DFT results

When CuTb2B8O16 [P2_1/c, no. 14] is calculated with r²SCAN shifted to the HSE06 gap, the refractive index for 589 nm light polarised parallel to the c-axis is 1.62, the index of refraction for a-polarized light (589 nm) is 1.70 and the b-axis refractive index at 589 nm is 1.70. We ran r²SCAN shifted to the HSE06 gap on the rubidium rhodium fluoride Rb3RhF7 [Cm, no. 8] and found that its 589 nm refractive index for polarization 38° off the c-axis is 1.52, its principal refractive index at 589 nm (37° from a) is 1.57 and its b-axis refractive index at 589 nm is 1.57. When intermetallic K2LiBi [Cmcm, no. 63] is calculated with r²SCAN shifted to the HSE06 gap + spin-orbit coupling, the index of refraction for a-polarized light (589 nm) is 3.07, the b-axis refractive index at 589 nm is 3.80 and the refractive index for 589 nm light polarised parallel to the c-axis is 3.15. When NaSr2ReO6 [P21/c] is calculated with r²SCAN shifted to the HSE06 gap, the 589 nm refractive index for polarization 4° off the c-axis is 2.19, the refractive index at 589 nm for light polarized almost perpendicular to the bc plane is 2.21 and the b-axis refractive index at 589 nm is 2.21.